Within MACE-MPA-0 (machine-learned potential), dimagnesium titanate (#2) is found to have an atomic volume of 12.1 Å³/atom. Within r²SCAN, Sc₂BiSbO₈ (#65) is found to have an atomic volume of 12.4 Å³/atom. Within r²SCAN+D3(BJ), Ti₂PdN (#166) is found to have an atomic volume of 12.5 Å³/atom. Within HSE06, Sr₂CdTeO₆ (#12) is found to have an atomic volume of 13.7 Å³/atom.